Computed values

AgCuCl2 (P4/mmm) | GGA-PBE | average DOS within approximately ±0.2 eV of the Fermi level: 0.082 states/eV per atom | G_VRH: 5.33 GPa | Hill Young's modulus EH: 15.40 GPa | elastic stiffness coefficient c11: 54.32 GPa | elastic stiffness coefficient c12: 42.57 GPa | elastic stiffness coefficient c13: 44.41 GPa
NiFeMn (P3m1) | r²SCAN | average DOS within approximately ±0.2 eV of the Fermi level: 1.141 states/eV per atom | avg. Fermi velocity vF: 3.027 10⁵ m/s
hafnium metal (Im-3m) | DFT-LDA | average DOS within approximately ±0.2 eV of the Fermi level: 1.607 states/eV per atom | avg. Fermi velocity vF: 4.471 10⁵ m/s
LiInO (P4/mmm), +4.5% isotropic strain within the (110) plane | rSCAN | average DOS within approximately ±0.2 eV of the Fermi level: 0.142 states/eV per atom | ΔE vs. the undeformed cell: 21.61 meV/atom | avg. in-plane stress (+ = tension): 5.832 GPa
C3Si5 (Amm2) | GGA-PBE | average DOS within approximately ±0.2 eV of the Fermi level: 0.243 states/eV per atom
Mo4V (Fmmm), -4.5% [100] uniaxial strain, lateral dimensions fixed | GGA-PBE | average DOS within approximately ±0.2 eV of the Fermi level: 0.578 states/eV per atom | ΔE vs. the undeformed cell: 48.89 meV/atom | uniaxial stress σ (positive in tension): -23.27 GPa
FePt3Si4 (R3), on the lattice of FeCo3Si4 | GGA-PBE | average DOS within approximately ±0.2 eV of the Fermi level: 0.319 states/eV per atom
VHfN2 (P4/mmm) | DFT-LDA | average DOS within approximately ±0.2 eV of the Fermi level: 0.732 states/eV per atom | avg. Fermi velocity vF: 4.391 10⁵ m/s